Computed values

InGa6N7 in No. 160 by PET-OMAD-S+D3(BJ) (machine-learned potential) → compression modulus 177 GPa